Simulation summary

PBE0-D3(BJ)//ωB97X-D3(BJ) gives the gas-phase ion-pair formation e⁻ + Ti(NH2)2(NMe2)2 → Ti(NH2)(NMe2)2⁺ + NH2⁻ + e⁻ (remark: not checked against measurements) a thermochemical onset at 0 K of 8.91 eV.
CCSD(T)//ωB97X-D3(BJ) predicts that the gas-phase dissociative electron attachment e⁻ + InHEt → InEt + H⁻ (remark: not checked against measurements) has a thermochemical onset at 0 K of 0.66 eV.
PBE0-D3(BJ)//ωB97X-D3(BJ) predicts that the dipolar dissociation (DD) channel e⁻ + AlH2(NCO) → [NCO]⁻ + [AlH2]⁺ + e⁻ (gas phase) (remark: not checked against measurements) has a thermochemical onset at 0 K of 9.00 eV.
B2GP-PLYP-D3(BJ)//ωB97X-D3(BJ) gives the dissociative attachment process e + SeOF2 → F + SeOF⁻ in the gas phase (remark: not checked against measurements) a thermochemical onset at 0 K of 1.92 eV.
B2GP-PLYP-D3(BJ)//ωB97X-D3(BJ) gives F-atom loss on electron ionization of gaseous GaFI (products: GaI⁺ + F + 2 e⁻) (remark: not checked against measurements) a thermochemical onset at 0 K of 12.29 eV.
B2GP-PLYP-D3(BJ)//ωB97X-D3(BJ) predicts that the gas-phase dissociative electron attachment e⁻ + BH2Me → BH2⁻ + CH3 (remark: not checked against measurements; a ground state's spin is unsure) has a thermochemical onset at 0 K of 4.25 eV.
ωB97M-V//ωB97X-D3(BJ) gives Br-atom loss on electron ionization of gaseous NClBr (products: NCl⁺ + Br + 2 e⁻) (remark: not checked against measurements) a thermochemical onset at 0 K of 12.18 eV.
ωB97M-V//ωB97X-D3(BJ) gives the gas-phase ion-pair formation e⁻ + TaCl2(OH) → TaCl(OH)⁺ + Cl⁻ + e⁻ (remark: not checked against measurements; a ground state's spin is unsure; spin-contaminated) a thermochemical onset at 0 K of 8.68 eV.